GaS (R-3m)
functional: HSE06+D3
net magnetic moment: 0.0 μB/atom

Pd$_2$P$_2$O$_7$ (C2/c)
functional: r2SCAN
net magnetic moment: 0.0 μB/atom

CaLa$_2$GeO$_6$ (P2$_1$/c)
functional: r2SCAN
net magnetic moment: 0.0 μB/atom

Ca3FeAlZr2SiO12 (I-42d)
functional: r2SCAN+U
net magnetic moment: 0.0 μB/atom